Calculations on La2CuAl (P21/m) with r²SCAN yield a calculated bandgap energy of 0.0 eV. Calculations on C16H14I2N2 (P21/c) with HSE yield a calculated bandgap energy of 3.9 eV. With HSE, we obtain for Ag2CuMgCl6 (P1) a calculated bandgap energy of 1.9 eV. In the lab, AuIn (phase not stated) shows a band gap of 0 eV (a metal, no gap). Calculations on AuIn (P63/mmc) with HSE yield a calculated bandgap energy of 0.0 eV. Calculations on IrI2Cl (C2/m) with HSE yield a calculated bandgap energy of 2.3 eV. With HSE, we obtain for Fr3(SO4)2 (C2/m) a calculated bandgap energy of 0.6 eV. With HSE, we obtain for AgRuO3 (R-3c) a calculated bandgap energy of 1.7 eV. Calculations on Rb2MnBr5 (I4mm) with HSE yield a calculated bandgap energy of 1.2 eV. With HSE, we obtain for LiFeAs (P4/nmm) a calculated bandgap energy of 0.6 eV. Calculations on YNi2Cu (R-3m) with r²SCAN yield a calculated bandgap energy of 0.0 eV. Calculations on C8H6AgN3O2 (P21/c) with HSE yield a calculated bandgap energy of 3.6 eV. With r2SCAN+U, we obtain for LiLa2Fe2Po2O12 (P3) a calculated bandgap energy of 0.4 eV. With r²SCAN, we obtain for Ti6Nb3Au (P21/m) a calculated bandgap energy of 0.0 eV. With HSE, we obtain for PbLuCuS3 (Cmcm) a calculated bandgap energy of 2.3 eV. With HSE, we obtain for NaAg2GaF6 (P21/c) a calculated bandgap energy of 4.1 eV. Calculations on C10H8O2 (P21) with HSE yield a calculated bandgap energy of 3.7 eV.